Computed values

DFT (LDA) gives a neutral missing O atom (Va_O) (next to 1 Mo and 1 Nb) in VNbMo2O10 (space group P4mm, No. 99) (28-atom supercell, referenced to the pure elements) (remark: doubtful: it includes the strain energy of another functional's geometry) a formation energy of 5.9 eV.